HSE gives K2CuVSe4 (space group Fddd, #70) a calculated E_gap of 1.9 eV.

r²SCAN gives the (001) surface of RhCu (space group I41/amd) (11.1 Å film) a calculated E_gap of 0.0 eV.

vdW-DF3-opt1 predicts that NbRhPtCu (100) (space group I-4m2, #119) (t_film = 5.9 Å) has a calculated E_gap of 0.0 eV.

HISS predicts that Sc4Zr5 (110) (space group I4/mmm, #139) (t_film = 13.5 Å) has a calculated E_gap of 0.0 eV.

HISS predicts that TlCdBr3 (001) (space group Pnma, #62) (t_film = 22.8 Å) has a calculated E_gap of 3.9 eV.

r²SCAN gives Fe3CoSn4 (space group Im-3m, #229) (remark: not the ground state) a calculated E_gap of 0.0 eV.

HSE gives SrZn2InGa (100) (space group Imm2, #44) (t_film = 8.7 Å) a calculated E_gap of 0.0 eV.

HSE predicts that Na3CrO4 (space group I-42m, #121) has a calculated E_gap of 2.3 eV.

HSE12s gives ScZr2Ni2 (100) (space group P4/mbm, #127) (t_film = 7.3 Å) a calculated E_gap of 0.0 eV.

PBE0@PBE predicts that K4HgP2 (11-20) (space group R-3m, #166) (t_film = 11.2 Å) has a calculated E_gap of 1.8 eV.

GGA-PBEsol gives TiTa4Mo (space group P-1, #2) a calculated E_gap of 0.0 eV.

HSE03 gives a film with its surfaces parallel to the (10-10) planes of ScRuIn (thickness ≈ 11 Å, indices referred to the ordered cell, Si substituted for the outermost In) a calculated E_gap of 0.0 eV.

HSE12s predicts that RuPt (space group R-3m) has a calculated E_gap of 0.0 eV.

r²SCAN+SOC predicts that Ti3MoRh (001) (space group Cmcm, #63) (t_film = 4.4 Å) has a calculated E_gap of 0.0 eV.

r²SCAN gives Sc4Mn4Pb3Si (space group I4mm, #107) a calculated E_gap of 0.0 eV.

r²SCAN+rVV10 predicts that ordered Sr0.5Ca0.5CrO4 (space group I-4m2, #119) has a calculated E_gap of 2.7 eV.

HSE predicts that a film with its surfaces parallel to the (110) planes of WRh8 (around 11 Å thick, {100} surface in the parent cubic setting) has a calculated E_gap of 0.0 eV.

GGA-PBEsol gives the (100) surface of CdHg2Zn2Te5 (space group I-4m2) (8.9 Å film) a calculated E_gap of 1.0 eV.

In the lab, bulk AgSbS2 (phase not stated) shows a band gap of 1.72 eV. WC gives AgSbS2 (100) (space group P4mm, #99) (t_film = 11.0 Å) a calculated E_gap of 0.7 eV.

vdW-DF3-opt2 predicts that CoNi2Al4 (100) (space group C2/m, #12) (t_film = 8.8 Å) has a calculated E_gap of 0.0 eV.

MVS gives TiV3 (001) (space group Cmcm, #63) (t_film = 8.4 Å) a calculated E_gap of 0.0 eV.

HSE predicts that a film with its surfaces parallel to the (110) planes of NiAl5 (with a thickness of about 8 Å) has a calculated E_gap of 0.0 eV.

GGA-PBEsol predicts that the (11-20) surface of RaO (space group P63/mmc) (15.5 Å film) has a calculated E_gap of 1.1 eV.

GGA-PBEsol gives Sc2NiGa (110) (space group P4/mmm, #123) (t_film = 4.5 Å) a calculated E_gap of 0.0 eV.